Q: What does r²SCAN give for an O atom (bonded to 1 In and 2 Ga; 3.13 Å from the defect) at an O vacancy holding two H (charge +2; as one H on metal and a hydroxyl; the missing O was bonded to 2 In and 2 Zn; nearest metals In at 2.0 Å, In at 2.2 Å, Zn at 2.2 Å, Zn at 2.3 Å and Ga at 3.4 Å) in underdense amorphous InGaZnO4 of density 5.24 g/cm³ (remark: not checked against measurements; a learned potential made the glass; without the cell's charged background, about 0.2 eV higher per unit of positive charge; with the core hole its sign may differ)?
A: The initial-state chemical shift of the O 1s binding energy from its mean in the defect-free film is 0.10 eV and the ΔE_B(O 1s, initial state) with respect to the same site in the defect-free cell is 0.08 eV.